DFT results

formula & space group & theory & elastic constant C11 [GPa] & elastic constant C12 [GPa] & elastic constant C13 [GPa] & elastic constant C33 [GPa] & elastic constant C44 [GPa] \\
\hline
strontium magnesium fluoride & P4/mmm & PBE+D3(BJ) & 120.6 & 65.46 & 43.12 & 189.6 & -213.3 \\
TiAu$_{2}$MgGe$_{2}$ & R3m & PET-OMat-S (machine-learned potential) & 143.6 & 87.48 & 80.30 & 132.2 & 10.85 \\